First-principles data

Formula, Space group, Theory, Result, experiment
RhAs3, Im-3, r2SCAN+rVV10, crystal density 7.15 g/cm^3; energy relative to the most stable decomposition products -61 meV atom⁻¹; atomization energy per atom 4.25 eV atom⁻¹, "density 7.21 g/cm³ (skutterudite, 298 K, X-ray density)"
low-temperature orthorhombic ammonia borane (NH3BH3), -, r2SCAN+rVV10, crystal density 0.84 g/cm^3; energy relative to the most stable decomposition products 48 meV atom⁻¹; atomization energy per atom 3.45 eV atom⁻¹, "density 0.7799 g/cm³ (orthorhombic (low-temperature), 200 K, from measured cell)"
K2Pd3Te4, Fmmm, r2SCAN+rVV10, crystal density 5.74 g/cm^3; energy relative to the most stable decomposition products 7 meV atom⁻¹; atomization energy per atom 3.47 eV atom⁻¹, -
Cd2YCa2, P4/mbm, DFT-r2SCAN, crystal density 4.31 g/cm^3; energy relative to the most stable decomposition products 99 meV atom⁻¹; atomization energy per atom 2.31 eV atom⁻¹; DOS at EF 1.04 per eV per atom, -
Ru3Ni3La2B4, P6/mmm, DFT-r2SCAN, crystal density 8.73 g/cm^3; atomization energy per atom 5.83 eV atom⁻¹; DOS at EF 0.637 per eV per atom, -
Ga2K, Imma, DFT-r2SCAN, crystal density 4.06 g/cm^3; atomization energy per atom 2.31 eV atom⁻¹; DOS at EF 0.56 per eV per atom, -
BaPbC2O6, Pmm2, DFT-r2SCAN, crystal density 5.85 g/cm^3; energy relative to the most stable decomposition products 61 meV atom⁻¹; atomization energy per atom 5.62 eV atom⁻¹, -
Ga2Ca4As2S3, R-3m, DFT-r2SCAN, crystal density 3.58 g/cm^3; energy relative to the most stable decomposition products 1 meV atom⁻¹; atomization energy per atom 4.30 eV atom⁻¹, -
Ru3Rh3Ge8, C2, DFT-r2SCAN, crystal density 8.98 g/cm^3; atomization energy per atom 5.12 eV atom⁻¹; DOS at EF 0.43 per eV per atom, -
NbP3, Pnma, DFT-r2SCAN, crystal density 4.71 g/cm^3; energy relative to the most stable decomposition products 53 meV atom⁻¹; atomization energy per atom 4.67 eV atom⁻¹; DOS at EF 0.29 per eV per atom, -
BaAl(BO3)F2, P-62c, DFT-r2SCAN, crystal density 4.47 g/cm^3; energy relative to the most stable decomposition products -22 meV atom⁻¹; atomization energy per atom 6.21 eV atom⁻¹, -
RePTe, Pmn21, r2SCAN+rVV10, crystal density 10.26 g/cm^3; atomization energy per atom 4.83 eV atom⁻¹, -
Mg2NaRbF6, R3, DFT-PBEsol, crystal density 3.54 g/cm^3, -
LuNa3Si2O7, P63/m, DFT-r2SCAN, crystal density 3.98 g/cm^3; energy relative to the most stable decomposition products 9 meV atom⁻¹; atomization energy per atom 5.72 eV atom⁻¹, -
CuMn2LiAs2, Ibam, DFT-r2SCAN, crystal density 5.34 g/cm^3; atomization energy per atom 3.40 eV atom⁻¹, -
Li2SbTe9, P-3m1, r2SCAN+rVV10, crystal density 5.96 g/cm^3; energy relative to the most stable decomposition products 37 meV atom⁻¹; atomization energy per atom 2.67 eV atom⁻¹; DOS at EF 0.27 per eV per atom, -
AuCu3I4, P-43m, r2SCAN+D4, crystal density 6.54 g/cm^3; energy relative to the most stable decomposition products 102 meV atom⁻¹, -
AlLiS2, R-3m, DFT-r2SCAN, crystal density 2.55 g/cm^3; energy relative to the most stable decomposition products 73 meV atom⁻¹, -
SrNbVO6, Cm, DFT-r2SCAN, crystal density 4.37 g/cm^3; energy relative to the most stable decomposition products 49 meV atom⁻¹; atomization energy per atom 6.26 eV atom⁻¹, -
antifluorite K2O, -, vdW-DF-cx, crystal density 2.43 g/cm^3; energy relative to the most stable decomposition products -180 meV atom⁻¹, "density 2.32 g/cm³ (cubic, 298 K)"
Sc3OsC4, Immm, DFT-r2SCAN, crystal density 6.72 g/cm^3; energy relative to the most stable decomposition products 2 meV atom⁻¹; atomization energy per atom 6.88 eV atom⁻¹; DOS at EF 0.28 per eV per atom, -
BiY2Po, R-3m, r2SCAN+rVV10, crystal density 7.89 g/cm^3; energy relative to the most stable decomposition products 6 meV atom⁻¹; atomization energy per atom 4.61 eV atom⁻¹; DOS at EF 0.44 per eV per atom, -
Ta2RaO6, P-31m, DFT-r2SCAN, crystal density 7.78 g/cm^3; energy relative to the most stable decomposition products -70 meV atom⁻¹; atomization energy per atom 7.07 eV atom⁻¹, -
InHgMg2, P4/mmm, DFT-r2SCAN, crystal density 7.01 g/cm^3; energy relative to the most stable decomposition products 24 meV atom⁻¹; atomization energy per atom 1.73 eV atom⁻¹; DOS at EF 0.34 per eV per atom, -
Ir2NbB2, P31, DFT-r2SCAN, crystal density 14.33 g/cm^3; atomization energy per atom 7.15 eV atom⁻¹; DOS at EF 0.38 per eV per atom, -
Bi2CaNa4, R-3m, r2SCAN+rVV10, crystal density 4.41 g/cm^3; energy relative to the most stable decomposition products 33 meV atom⁻¹; atomization energy per atom 2.30 eV atom⁻¹, -
ZnB2O4, C2, r2SCAN+rVV10, crystal density 3.75 g/cm^3; energy relative to the most stable decomposition products 93 meV atom⁻¹; atomization energy per atom 5.97 eV atom⁻¹, ZnB2O4 (phase not stated): density 4.2 g/cm³ (single crystal)
ZnTcZr, Cmcm, DFT-PBE, crystal density 8.13 g/cm^3; energy relative to the most stable decomposition products 176 meV atom⁻¹; atomization energy per atom 4.88 eV atom⁻¹; DOS at EF 0.93 per eV per atom, -
Pt3RbB, P6/mmm, DFT-r2SCAN, crystal density 13.77 g/cm^3; energy relative to the most stable decomposition products 96 meV atom⁻¹; atomization energy per atom 5.02 eV atom⁻¹; DOS at EF 0.25 per eV per atom, -
Ru2TiMg2, I4/mmm, DFT-PBEsol, crystal density 6.27 g/cm^3; DOS at EF 1.05 per eV per atom, -
UBi6O12, R-3, DFT-r2SCAN, crystal density 8.96 g/cm^3; energy relative to the most stable decomposition products -13 meV atom⁻¹; atomization energy per atom 4.55 eV atom⁻¹, -
thortveitite-type Ca2As2O7, C2/m, DFT-r2SCAN, crystal density 3.59 g/cm^3; energy relative to the most stable decomposition products 9 meV atom⁻¹; atomization energy per atom 4.98 eV atom⁻¹, -